At the r²SCAN+rVV10 level, the (100) facet of VBiO<sub>4</sub> [P4/nbm, no. 125] (5.6 Å thick film) shows a CBM depth below vacuum of 5.01 eV.
According to LDA, the (11-20) surface of 2H-SiC [P63mc] (6.2 Å film, hydrogen-capped) has a CBM depth below vacuum of 2.14 eV.